First-principles data

compound, space group, case, method, result, experiment
Be2Hg3SSe4, R3m, -, r2SCAN meta-GGA, mass per unit volume 6.804 g/cm3; average distance from each atom to its closest neighbor 2.372 Å; unit-cell parameter a 3.995 Å; c-axis lattice parameter 51.27 Å; mean distance between the beryllium site and the 4 closest atoms 2.333 Å, -
V4Mo3, "I4/mmm, no. 139", -, r2SCAN meta-GGA, mass per unit volume 8.195 g/cm3; average distance from each atom to its closest neighbor 2.636 Å; unit-cell parameter a 3.057 Å; c-axis lattice parameter 21.32 Å; mean distance between the Mo site and its first-shell neighbors 2.790 Å, -
Ca2NiO3Br, "P4/nmm, no. 129", -, r2SCAN+D3(BJ), mass per unit volume 4.323 g/cm3; average distance from each atom to its closest neighbor 2.157 Å; unit-cell parameter a 3.701 Å; c-axis lattice parameter 14.96 Å; mean distance between the nickel site and the 5 closest atoms 1.878 Å, -
Hf2NbSb, "Ama2, no. 40", -, r2SCAN meta-GGA, mass per unit volume 11.71 g/cm3; average distance from each atom to its closest neighbor 2.795 Å; unit-cell parameter a 5.479 Å; unit-cell edge length b 7.622 Å; c-axis lattice parameter 7.766 Å; mean distance between the hafnium site and the 14 closest atoms 3.170 Å, -
HfTa2AlC4, "P1, no. 1", "P1-ordered, unlike-pair fraction 50%", r2SCAN meta-GGA, mass per unit volume 11.48 g/cm3; average distance from each atom to its closest neighbor 2.196 Å; unit-cell parameter a 5.459 Å; unit-cell edge length b 6.315 Å; c-axis lattice parameter 6.318 Å, -
Al2PAs, "P4/mmm, no. 123", -, r2SCAN meta-GGA, mass per unit volume 3.881 g/cm3; average distance from each atom to its closest neighbor 2.573 Å; unit-cell parameter a 3.639 Å; c-axis lattice parameter 5.164 Å; mean distance between the aluminum site and the 6 closest atoms 2.576 Å, -
Hf2Ir2Co2InSn, "P-4m2, no. 115", -, r2SCAN meta-GGA, mass per unit volume 13.91 g/cm3; average distance from each atom to its closest neighbor 2.760 Å; unit-cell parameter a 4.521 Å; c-axis lattice parameter 6.382 Å; mean distance between the tin site and the 8 closest atoms 2.761 Å, -
Ti7Ge4, "R-3m, no. 166", -, DFT (PBEsol), mass per unit volume 5.986 g/cm3; average distance from each atom to its closest neighbor 2.629 Å; unit-cell parameter a 5.385 Å; c-axis lattice parameter 20.73 Å; mean distance between the Ge site and its first-shell neighbors 2.685 Å, -
LuInCl6, C2/c, -, rev-vdW-DF2, mass per unit volume 3.805 g/cm3; average distance from each atom to its closest neighbor 2.564 Å; unit-cell parameter a 12.06 Å; unit-cell edge length b 11.31 Å; c-axis lattice parameter 6.539 Å; conventional unit-cell parameter β 100.5 degrees, -
NbAg4, R-3m, -, r2SCAN meta-GGA, mass per unit volume 10.01 g/cm3; average distance from each atom to its closest neighbor 2.873 Å; unit-cell parameter a 2.873 Å; c-axis lattice parameter 36.48 Å; mean distance between the silver site and the 12 closest atoms 2.904 Å, -
TaSi7C3Ge5, "R3m, no. 160", -, r2SCAN meta-GGA, mass per unit volume 4.676 g/cm3; average distance from each atom to its closest neighbor 2.128 Å; unit-cell parameter a 3.616 Å; c-axis lattice parameter 73.08 Å; mean distance between the tantalum site and the 3 closest atoms 2.158 Å, -
InGeSb, "Cm, no. 8", -, DFT (PBEsol), mass per unit volume 7.117 g/cm3; average distance from each atom to its closest neighbor 2.810 Å; unit-cell parameter a 6.388 Å; unit-cell edge length b 5.653 Å; c-axis lattice parameter 8.222 Å; conventional unit-cell parameter β 103.6 degrees, -
TiMoSn2S8, P2/m, -, r2SCAN+D3(BJ), mass per unit volume 4.198 g/cm3; average distance from each atom to its closest neighbor 2.448 Å; unit-cell parameter a 5.691 Å; unit-cell edge length b 7.006 Å; c-axis lattice parameter 6.326 Å; conventional unit-cell parameter β 90.39 degrees, -
CoGaB2O6, "R-3, no. 148", alternating spin-up and spin-down (0001) planes, DFT (PBEsol), mass per unit volume 4.998 g/cm3; average distance from each atom to its closest neighbor 1.495 Å, -
CsCN, Pmmn, -, DFT (PBEsol), mass per unit volume 2.910 g/cm3; average distance from each atom to its closest neighbor 1.842 Å; unit-cell parameter a 4.717 Å; unit-cell edge length b 6.778 Å; c-axis lattice parameter 5.674 Å; mean distance between the cesium site and the 8 closest atoms 3.349 Å, "CsCN (cubic, Pm-3m): density 3.34 g/cm³ (298 K)"
GdAg2In, "P4/mmm, no. 123", "P4/mmm-ordered, unlike-pair fraction 33%", DFT (PBEsol), mass per unit volume 9.355 g/cm3; average distance from each atom to its closest neighbor 3.019 Å, -
Cd2GeSe4, Fmm2, -, r2SCAN meta-GGA, mass per unit volume 5.056 g/cm3; average distance from each atom to its closest neighbor 2.452 Å, -
Lu2AsTe, "P3m1, no. 156", -, r2SCAN meta-GGA, mass per unit volume 9.120 g/cm3; average distance from each atom to its closest neighbor 2.872 Å; unit-cell parameter a 4.086 Å; c-axis lattice parameter 27.82 Å, -
Ba2IrRhAs2F2, P-4m2, -, r2SCAN meta-GGA, mass per unit volume 7.706 g/cm3; average distance from each atom to its closest neighbor 2.544 Å; unit-cell parameter a 4.144 Å; c-axis lattice parameter 9.506 Å; mean distance between the arsenic site and the 4 closest atoms 2.469 Å, -
Sn4SSe2Te, P4/mmm, -, DFT (PBEsol), mass per unit volume 6.099 g/cm3; average distance from each atom to its closest neighbor 2.920 Å; unit-cell parameter a 4.251 Å; c-axis lattice parameter 11.94 Å; mean distance between the tin site and the 6 closest atoms 3.000 Å, -
ScHf3C2Se2, P3m1, -, r2SCAN meta-GGA, mass per unit volume 9.946 g/cm3; average distance from each atom to its closest neighbor 2.418 Å; unit-cell parameter a 3.440 Å; c-axis lattice parameter 12.42 Å; mean distance between the selenium site and the 6 closest atoms 2.762 Å, -
KTmO2, "R-3m, no. 166", -, DFT (PBEsol), mass per unit volume 6.526 g/cm3; average distance from each atom to its closest neighbor 2.385 Å; unit-cell parameter a 3.398 Å; c-axis lattice parameter 18.33 Å; mean distance between the potassium site and the 6 closest atoms 2.749 Å, -
Na2TeF6, "P-31c, no. 163", -, r2SCAN meta-GGA, mass per unit volume 3.617 g/cm3; average distance from each atom to its closest neighbor 2.132 Å; unit-cell parameter a 5.753 Å; c-axis lattice parameter 9.211 Å, -
Nb8Rh, "Fmmm, no. 69", -, r2SCAN meta-GGA, mass per unit volume 8.958 g/cm3; average distance from each atom to its closest neighbor 2.794 Å; unit-cell parameter a 4.614 Å; unit-cell edge length b 9.846 Å; c-axis lattice parameter 13.81 Å; mean distance between the rhodium site and the 8 closest atoms 2.811 Å, -
Au2GaS3, "Cc, no. 9", -, DFT (PBEsol), mass per unit volume 7.418 g/cm3; average distance from each atom to its closest neighbor 2.314 Å; unit-cell parameter a 7.306 Å; unit-cell edge length b 11.73 Å; c-axis lattice parameter 6.362 Å; conventional unit-cell parameter β 113.1 degrees, -
CoCu3Ti3Al, C222, -, DFT (PBEsol), mass per unit volume 6.515 g/cm3; average distance from each atom to its closest neighbor 2.557 Å; unit-cell parameter a 5.342 Å; unit-cell edge length b 7.486 Å; c-axis lattice parameter 5.356 Å; mean distance between the copper site and the 12 closest atoms 2.663 Å, -
MgSnH6, "P312, no. 149", -, HSE06 hybrid DFT, mass per unit volume 2.974 g/cm3; average distance from each atom to its closest neighbor 1.860 Å; unit-cell parameter a 4.676 Å; c-axis lattice parameter 4.395 Å; mean distance between the hydrogen site and the 2 closest atoms 1.896 Å, -
Cd4SnSTe4, "R-3m, no. 166", -, r2SCAN meta-GGA, mass per unit volume 6.784 g/cm3; average distance from each atom to its closest neighbor 2.969 Å; unit-cell parameter a 4.251 Å; c-axis lattice parameter 52.12 Å; mean distance between the cadmium site and the 6 closest atoms 2.987 Å, -
SrCaTeO5, "P1, no. 1", -, r2SCAN meta-GGA, mass per unit volume 4.403 g/cm3; average distance from each atom to its closest neighbor 2.018 Å; unit-cell parameter a 4.075 Å; unit-cell edge length b 5.842 Å; c-axis lattice parameter 6.319 Å; mean distance between the tellurium site and the 5 closest atoms 1.925 Å, -
MgCuCl3, "R-3, no. 148", -, HSE06 hybrid DFT, mass per unit volume 2.780 g/cm3; average distance from each atom to its closest neighbor 2.318 Å; unit-cell parameter a 6.384 Å; c-axis lattice parameter 19.72 Å; mean distance between the copper site and the 3 closest atoms 2.271 Å, -
Ta2Ni2Au, "P4/mbm, no. 127", -, DFT (PBEsol), mass per unit volume 15.50 g/cm3; average distance from each atom to its closest neighbor 2.495 Å; unit-cell parameter a 6.719 Å; c-axis lattice parameter 3.210 Å; mean distance between the tantalum site and the 6 closest atoms 2.554 Å, -
TlInBiH, "P3m1, no. 156", -, r2SCAN+rVV10, mass per unit volume 8.436 g/cm3; average distance from each atom to its closest neighbor 2.333 Å; unit-cell parameter a 4.726 Å; c-axis lattice parameter 5.385 Å; mean distance between the thallium site and the 3 closest atoms 2.747 Å, -